The etch step (*O)2SiCl2 + HCl(g) + H2O(g) → (*O)SiCl3 + *OH + H2O(g) (HCl breaking the Si-O back bond, with H2O as the proton's relay; once the site has reacted with 1 HCl) on amorphous SiO2 with 4.1 OH per nm² (at the Si that starts bonded to O at 1.60, O at 1.61, Cl at 2.02 and Cl at 2.04 Å, whose 1.61 Å bond breaks, 1.45 nm² cell) was studied in HSE06-D3(BJ)//r2SCAN+rVV10 (remark: not checked against measurements; a proton is already shared or passed in the adsorbed state; one patch of a glass that a learned potential made; one site of one small amorphous model; the surface is metastable, as it has a lower form), where its co-adsorption energy of both molecules before reaction (negative if bound) equals -1.20 eV.